Calculated properties

formula & space group & system & theory & E$_{vac}$ − E$_{F}$ [eV] \\
\hline
Ta-Fe-Pt compound TaFe$_{2}$Pt & I$\bar{4}$m2 & (100)-oriented surface, d$_{slab}$ = 3.7 Å & optB88-vdW & 4.21 \\
Na-Hg compound NaHg & Cmcm & (001)-oriented surface, d$_{slab}$ = 10.3 Å & DFT-LDA & 3.00 \\